Fe₁₃Co₂ (space group C2/m) by r²SCAN, with independent particles => Im(ñ) of the film at 193 nm 1.61, index of refraction of the film at 193 nm 0.82
MnSi₂O₆ (space group P4₂/mnm) by r²SCAN+U with the gap of HSE06, with independent particles => Im(ñ) of the film at 193 nm 1.38, index of refraction of the film at 193 nm 2.09
La₄Mn₃RuSi₄ (space group P-4m2) by r²SCAN+rVV10, with independent particles => Im(ñ) of the film at 193 nm 1.86, index of refraction of the film at 193 nm 1.44, thickness for OD 3 at 193 nm 59 nm
Zr₃ON (space group R-3) by r²SCAN, with independent particles => Im(ñ) of the film at 193 nm 1.71, index of refraction of the film at 193 nm 1.65, thickness for OD 3 at 193 nm 63 nm
Sc₂NiAs (space group Amm2) by r²SCAN+rVV10, with independent particles => Im(ñ) of the film at 193 nm 1.89, index of refraction of the film at 193 nm 1.68
LiY₂Ti₂O₅S₂ (space group Immm) by r²SCAN, with independent particles => Im(ñ) of the film at 193 nm 1.97, index of refraction of the film at 193 nm 2.26, thickness for OD 3 at 193 nm 53 nm
Y₃InN (space group Pm-3m) by r²SCAN, with independent particles => Im(ñ) of the film at 193 nm 1.78, index of refraction of the film at 193 nm 1.12, thickness for OD 3 at 193 nm 63 nm
MgSb₂Te₄ (space group R-3m) by r²SCAN+rVV10 with the gap of HSE06, with independent particles => Im(ñ) of the film at 193 nm 1.56, index of refraction of the film at 193 nm 1.18
orthorhombic Rb₂MoO₄ (space group Pnma) by r²SCAN+U with the gap of HSE06, with independent particles => Im(ñ) of the film at 193 nm 0.91, index of refraction of the film at 193 nm 2.60
Ba₂Zn₂As₃ (space group C2/m) by r²SCAN with the gap of HSE06, with independent particles => Im(ñ) of the film at 193 nm 2.10, index of refraction of the film at 193 nm 1.37
Cd(VO)₂(PO₄)₂ (space group Fdd2) by r²SCAN+U with the gap of HSE06, with independent particles => Im(ñ) of the film at 193 nm 0.77, index of refraction of the film at 193 nm 2.25
B2 ScPt (space group Pm-3m) by r²SCAN, with independent particles => Im(ñ) of the film at 193 nm 2.70, index of refraction of the film at 193 nm 1.60, thickness for OD 3 at 193 nm 40 nm
eta-Zr₃Zn₃O by r²SCAN, with independent particles => Im(ñ) of the film at 193 nm 2.51, index of refraction of the film at 193 nm 1.29, thickness for OD 3 at 193 nm 44 nm
La₂CuIn₈ (space group P4/mmm) by r²SCAN, with independent particles => Im(ñ) of the film at 193 nm 2.02, index of refraction of the film at 193 nm 0.69, thickness for OD 3 at 193 nm 57 nm
La₉Pb₃C₂ (space group P-3m1) by r²SCAN, with independent particles => Im(ñ) of the film at 193 nm 1.86, index of refraction of the film at 193 nm 0.65
BaBi₂O₆ (space group P-31m) by r²SCAN with the gap of HSE06, with independent particles => Im(ñ) of the film at 193 nm 0.49, index of refraction of the film at 193 nm 2.01